Calculated properties

compound  space group  case  method  remark  result
gaseous GaMe2(NEtMe)⁻  -  doublet, anion of: (ethylmethylamido)dimethylgallium  ωB97X-D3(BJ)  the ion is at best metastable  net Hirshfeld charge on the Ga atom 0.08 e; stockholder (Hirshfeld) charge on each methyl ligand -0.32 e; Hirshfeld charge on the NEtMe ligand -0.43 e; Hirshfeld spin population on the Ga atom 0.69; spin population (Hirshfeld) of each Me ligand 0.1; sum of Hirshfeld atomic spin populations over the ethylmethylamido ligand 0.11
atomic H adsorbed on bare C54-TiSi2(001)  -  coverage of 0.64 nm⁻²  r2SCAN+rVV10  the thin slab distorts; the surface is metastable, as it has a lower form  adsorption-induced deformation energy of the surface 0.10 eV; interaction energy between the distorted adsorbate and distorted surface -2.69 eV; adsorption energy contribution from nonlocal vdW correlation -0.03 eV; ΔZPVE upon adsorption 0.17 eV; highest-frequency harmonic mode of the adsorbate 1287 cm⁻¹
the aqueous cleavage of the Si-C bond of SiF3-CH3 (a cluster model of a low-k organosilicate) by water  -  1 further explicit water, in pure water, associative path  DLPNO-CCSD(T)/CBS//B3LYP-D4 plus ωB97M-V/SMD solvation  this method missed its lab check; the change with temperature is unreliable; a lower path may exist  log10 of the reaction rate per bond in 1/s from the Eyring equation for pure water at 80 °C -17.7; log10 of the reaction rate per bond in 1/s from the Eyring equation for pure water at 160 °C -13.5
face-centered cubic gold  -  Zn_{Au}  GGA-PBEsol  this method missed its lab check  formation energy change ΔE_form for a -1.5% hydrostatic change in cell volume -48 meV; formation energy change ΔE_form for a +1.5% hydrostatic change in cell volume 43 meV; change in defect formation energy at -2% biaxial strain in the (111) plane -67 meV; change in defect formation energy at +2% biaxial strain in the (111) plane 8 meV; change in defect formation energy at -1% strain under uniaxial stress along [100] -6 meV; change in defect formation energy at +1% strain under uniaxial stress along [100] 0 meV
interstitial H in a-InGaZnO4 cooled at a rate of 3 K ps⁻¹  -  hydroxyl form, q = +1, O bound to Ga/In at 1.95/2.14 Å, next-closest O to H 1.85 Å away  r²SCAN  a learned potential made the glass; this method's wavenumbers just missed their lab check  harmonic ν(O-H) 3403 cm⁻¹; O–H distance 0.982 Å; net Bader charge of H 0.61 e
diamond cubic silicon  Fd-3m, cubic  Os_{i}, charge +1, spin 1/2, about D2d symmetry, nucleus: Os with 10 Si at 2.45 to 2.75 Å, part of the defect and with the most spin  DD-PBE0 on HSE06 geometries  transition-metal guests' couplings missed their lab check; sensitive to the k-mesh; much of the isotropic part may be the PAW potential's error; the PAW potential made test molecules' isotropic parts too large; the orbital term is left out, and may be large; the isotropic part lacks core polarization  isotropic hyperfine interaction constant for the osmium-189 nucleus -110 MHz
W (110), bare  -  reaction Hf(NMe2)4 → Hf(NMe2)3* + NMe2* (Hf(NMe2)4 = tetrakis(dimethylamido)hafnium) at a full inhibitor layer of p-toluidine (bound by toluidine → C7H8N* + ½ H2; 2.0 per nm²), 1.48 nm² supercell, gas pressure 10 Pa  transition-state theory on rev-vdW-DF2//r2SCAN+rVV10  not checked against measurements; an unconfirmed saddle; the inhibitors move aside, over an unknown barrier; with estimated vibrations  base-10 logarithm of the unimolecular rate constant from the adsorbed state in s⁻¹ at 250 °C -13.1
Mo (110), bare  -  reaction MoCl5 → MoCl4* + Cl* at a full inhibitor layer of butyl(dimethylamino)dimethylsilane (bound by SiMe2(nBu)(NMe2) → SiC8H20N* + ½ H2; 2.0 per nm²), less one molecule per cell,, 1.54 nm² surface unit cell  r2SCAN+rVV10  not checked against measurements; other bonds change too  ΔE_r for forming the adsorbed products from the non-interacting reactants -7.72 eV
hydrogenated amorphous silicon nitride (SiN:H) with 20% H (modelled as Si44N62H26)  -  reaction Si-H + H2S → Si-SH + H2 of one molecule with one Si-H bond, at one 1.47 Å bond picked as typical, with the attacked Si bonded to 1 H and 3 N, and the leaving H to 1 Si  rev-vdW-DF2 on r2SCAN+rVV10 geometries  not checked against measurements; the glass is a bond-switching model  energy of the unreacted molecule adjacent to the bond vs. the isolated molecule and guest-free glass 0.41 eV
amorphous phase of In-Ga-Zn-O with 4:2:3 cation stoichiometry  -  O atom (bonded to 3 In and 1 Zn; 2.70 Å from the defect) at interstitial H (charge +1; as a hydroxyl; nearest metals Zn at 2.4 Å, In at 2.5 Å, Zn at 2.5 Å, In at 2.6 Å and In at 2.6 Å)  LAK on r2SCAN geometries  such values missed their lab check; a learned potential made the glass  ¹⁷O QCC (C_Q) 2.28 MHz
Si–O bond scission in Si(OH)2F-OSiH3, a molecular model of SiO2, via acidic hydrolysis with H3O⁺ in water  -  1 further explicit water, etchant at 1 mol/L, associative path  PBE0-D3(BJ)/SMD//B3LYP-D4  this method missed its lab check; a structure keeps a stray imaginary mode; with so few waters the separated reactants lie too high, so the etchant seems too reactive  maximum Gibbs energy rise from the reactants or any minimum to a later transition state at 25 °C 84.8 kJ/mol; log10 of the Eyring rate constant per bond (s⁻¹) at 25 °C and 1 M etchant -2.1
Hf0.5Zr0.5O2 with the monoclinic P21/c structure and 3.12% cationic substitution by Te  -  zero pressure, one Zr16Hf15TeO64 SQS  r2SCAN+rVV10  -  monoclinic angle β 99.2 °; V per cation 34.88 Å³
the reaction AlBrI2* → AlBrI* + I* on Al-terminated Al3Ti(110)  -  -  harmonic transition-state theory on RPBE//rev-vdW-DF2  -  log10 of the rate constant of the forward reaction in s⁻¹ at 200 °C 12.1; log10 of the rate constant of the forward reaction in s⁻¹ at 300 °C 12.2; log10 of the rate constant of the forward reaction in s⁻¹ at 400 °C 12.2; log10 of the site-normalized backward rate constant in s⁻¹ at unit coverages, 300 °C 10.9; log10 of the fraction of gas-phase collisions with the surface that lead to reaction at 300 °C 0.0
gaseous WF5  -  -  ωB97X-D3(BJ)  -  molecular dipole moment 0.72 D
the gas-phase ion-pair formation e⁻ + Mo(CO)4(CNMe) → Mo(CO)3(CNMe)⁻ + CO⁺ + e⁻  -  CNMe: methyl isocyanide  B2GP-PLYP-D3(BJ)//ωB97X-D3(BJ)  not checked against measurements  0 K thermochemical limit for the reaction 14.49 eV
polar Pca2₁ HfO2 with cation-site Gd and anion-site F fractions of 6.25% and 3.12% respectively  -  zero pressure, one Hf30Gd2O62F2 SQS  r2SCAN+rVV10  -  mean q_B(Gd) 2.22 e; mean q_B(Hf) 2.73 e; mean q_B(O) -1.37 e; mean q_B(F) -0.82 e
isolated neutral Na–Mg atom pair  -  lowest electronic state found, unrestricted calculation  scalar-relativistic LDA  unlike r2SCAN's  net number of unpaired spins at a separation of 0.1 Å 1
reaction RuO(chd)* → Ru(chd)* + O* on Ru(10-11)  -  chd: 1,3-cyclohexadiene  harmonic transition-state theory on optB88-vdW//rev-vdW-DF2  the same calculation in rev-vdW-DF2 missed its lab check on barriers  log10 of the rate constant of the forward reaction in s⁻¹ at 200 °C 9.0; log10 of the rate constant of the forward reaction in s⁻¹ at 300 °C 9.8; log10 of the rate constant of the forward reaction in s⁻¹ at 400 °C 10.3; log10 of the site-normalized backward rate constant in s⁻¹ at unit coverages, 300 °C 7.4
the aqueous equilibrium [Cu(C2H7NO)(H2O)4]²⁺ + C2H7NO ⇌ [Cu(C2H7NO)2(H2O)2]²⁺ + 2 H2O  -  ligand, in any protonation state: ethanolamine  LC-ωPBE-D3(BJ)/SMD//B3LYP-D4 with no outer waters  the same calculation in ωB97M-V/SMD missed its lab check; the method's mean absolute error on like measurements is 8.8 log units  decadic logarithm of the complexation constant at 25 °C 10.0
amorphous ternary oxide containing indium and zinc in a mole ratio of 1 to 5  -  Zn atom (neighbours O at 1.92, 1.95 and 1.96 Å; H at 1.72 Å; nearest metal Zn at 2.84 Å; 1.72 Å from the defect) at interstitial H (charge 0; as H on metal; nearest metals Zn at 1.7 Å, Zn at 1.7 Å, Zn at 2.5 Å, Zn at 2.9 Å and Zn at 3.0 Å)  HSE06 on r2SCAN geometries  a learned potential made the glass; the structure isn't a minimum in HSE06; the isotropic part lacks core polarization; this form is never the stable one in HSE06  zinc-67 isotropic hyperfine constant -36.0 MHz; principal value of A(⁶⁷Zn) with the smallest magnitude -23.4 MHz; intermediate-magnitude principal component of the zinc-67 hyperfine interaction -36.6 MHz; zinc-67 principal hyperfine parameter A of largest magnitude -48.1 MHz
polar Pca2_1 ZrO2(001) slab between the (0001) faces of two titanium electrodes shorted together  -  8 cation monolayers, misfit taken up by straining the hcp Ti, atomically abrupt interfaces, no domain walls, polarization referred to the cubic fluorite structure  TASK on r2SCAN+rVV10 geometries  the same calculation in HSE06 missed its lab check; the film became distorted at an interface  electron Schottky barrier height with polarization pointing away from the interface 0.83 eV; Schottky barrier for electrons Φ_Bn (P toward the contact) 0.69 eV; hole SBH at the interface on the tail side of the polarization vector 4.27 eV; Φ_p (P pointing toward the interface) 4.41 eV
isolated neutral Ni–Re atom pair  -  lowest electronic state identified  scalar-relativistic r2SCAN  -  E_HOMO at R = 0.8 Å -4.77 eV; E_HOMO at R = 0.9 Å -4.75 eV; E_HOMO at R = 1 Å -4.65 eV; E_HOMO at R = 1.1 Å -4.50 eV; E_HOMO at R = 1.2 Å -4.31 eV; E_HOMO at R = 1.3 Å -4.12 eV
bond-breaking step that turns adsorbed IrH(PF3)3 into adsorbed Ir(PF3)3 plus hydrogen adatom on Al/Ir-terminated IrAl(110)  -  -  rev-vdW-DF2  -  Ir–H distance in the transition state, breaking bond 2.28 Å; magnitude of the TS imaginary frequency with the slab atoms held fixed 412 cm⁻¹; Q_ads^TS (Bader, net) -1.04 e; ZPE correction to E_a,fwd -0.03 eV
single-layer h-BN (no substrate) with Sb_B next to V_N  -  -  dielectric-dependent range-separated hybrid r2SCAN  the conduction band edge is a weakly bound state; such values missed their lab check  donor ionization energy (0/+) 4.97 eV; E_c − ε(-/0) 2.76 eV
gas-phase reaction YCl2(NH2) → YCl2 + NH2  -  -  CCSD(T)//PBE0-D3(BJ)  not checked against measurements  bond strength as the dissociation enthalpy at T = 298 K 422.1 kJ/mol
amorphous SiO2 with 4.1 OH per nm²  -  (cyclopentadienyl)tris(dimethylamido)hafnium adsorbed on a full inhibitor layer of HCOOH (bound by HCOOH + OH* → CHO2* + H2O; 4.1 per nm²), less one molecule per cell,, 1.45 nm² cell, gas at 10 Pa  transition-state theory on HSE06-D3(BJ)//r2SCAN+rVV10  not checked against measurements; one patch of a glass that a learned potential made; the slab has a lower form; with estimated vibrations  log10 of the equilibrium site occupancy (fraction of sites) by the intact molecule at 250 °C, neglecting reactions -6.2
bare Cu(111)  -  reaction [C2H5S]* + Hf(NMe2)4 → NMe2* + [C2H5S]Hf(NMe2)3 (Hf(NMe2)4 = tetrakis(dimethylamido)hafnium) at a full inhibitor layer of ethanethiol (bound by EtSH → C2H5S* + ½ H2; 6.1 per nm²), 1.48 nm² cell, gas at 10 Pa  transition-state theory on r2SCAN+rVV10  not checked against measurements; a higher saddle may lie on the way; a surface atom is drawn up, over an unknown barrier; an inhibitor lifts off the surface, over an unknown barrier; from a constrained structure, not a true saddle; includes a rearrangement of the surface; the top may be a constrained point on the way into the layer; with estimated vibrations  log10(r_net / s⁻¹) per site at 150 °C, competing reactions neglected -36.7; log10(r_net / s⁻¹) per site at 250 °C, competing reactions neglected -30.7; log10(r_net / s⁻¹) per site at 350 °C, competing reactions neglected -26.6
gas-phase dissociative ionization e⁻ + GaMe2(OH2) → GaMe(OH2) + CH3⁺ + 2 e⁻  -  -  B2GP-PLYP-D3(BJ)//ωB97X-D3(BJ)  not checked against measurements  0 K thermochemical limit for the reaction 11.24 eV
wurtzite AlN  P63mc  B on Al's site next to a vacancy of Al, charge -2, spin 1/2, about C1 symmetry, nucleus: Al with 4 N at 1.88 to 1.90 Å, 4.65 Å from the atom with the most spin  DD-PBE0 on HSE06 geometries  the isotropic part lacks core polarization  isotropic component of the aluminum-27 hyperfine interaction 4.25 MHz; axial part b of the aluminum-27 hyperfine interaction (A∥ = A_iso + 2b) 0.78 MHz
ZnO (P63mc) with Y on 2.78% of the Zn sites (1.2×10²¹ cm⁻³)  -  periodic array of neutral dopants, at the undoped r2SCAN lattice, no spin-orbit coupling  r²SCAN  not checked against measurements  number of conduction-band electrons per donor 1
bare Ir(111)  -  Cl atom (bonded to Zr) of intact adsorbed ZrCl4, coverage 0.98 per nm²  PBEsol ΔSCF on r2SCAN+rVV10 geometries  its lab check passed, but had no case like this  Cl 2p3/2 XPS peak position on a Fermi-referenced binding-energy scale calibrated with one measured line 198.05 eV
C_S in free-standing monolayer penta-PdS2  -  -  HSE  such sites, shapes and spins missed their lab check  total magnetic moment (spin only) in charge state 0 0.0 μB; d_NN(C–S), q = 0 1.65 Å; net atomic charge of C from Bader analysis, charge state 0 -0.40 e; total magnetic moment (spin only) in charge state -1 1 μB; d_NN(C–S), q = -1 1.69 Å; net atomic charge of C from Bader analysis, charge state -1 -0.45 e